First-principles data

- AuCo$_2$O$_4$H (#166): r2SCAN+U energy of formation -1.03 eV/atom
- CuBS$_2$ (#122): r2SCAN+rVV10 energy of formation -0.47 eV/atom
- AcP (Fm-3m): DFT-r2SCAN energy of formation -1.75 eV/atom
- Sr$_8$As$_5$Br (#82): r2SCAN+rVV10 energy of formation -1.52 eV/atom
- lanthanum nitride (#107): DFT-r2SCAN energy of formation -1.53 eV/atom; vs observed: LaN (Fm-3m): formation enthalpy = -71.5 kcal/mol, or -1.55 eV/atom (298 K)
- RbTlGa2Te3 (C2/m): r2SCAN+rVV10 energy of formation -0.60 eV/atom
- CsCl$_3$ (#62): HSE06+D3 energy of formation -1.26 eV/atom
- GaCd$_2$AgTe$_4$ (#121): r2SCAN+rVV10 energy of formation -0.40 eV/atom
- Y3RhO (Pnma): DFT-r2SCAN energy of formation -1.67 eV/atom
- AlBe$_4$CuO$_6$ (#166): r2SCAN+U energy of formation -2.82 eV/atom
- GeSiAs (#166): r2SCAN+D4 energy of formation -0.02 eV/atom
- Ti4Be5Si3 (Pm): DFT-r2SCAN energy of formation -0.50 eV/atom